{"compound": "Rh4NiZnIn2", "space_group": "P4/mmm", "system": "mercury dopant on a zinc site, 1 in 4", "method": "r²SCAN", "N(E) within ~0.4 eV of E_F [states/eV per atom]": 0.487, "spin polarization around the Fermi energy [%]": -37.29, "net magnetic moment of the simulation cell (spin only) [Bohr magnetons]": 8.366, "largest on-site spin moment [Bohr magnetons]": 1.150}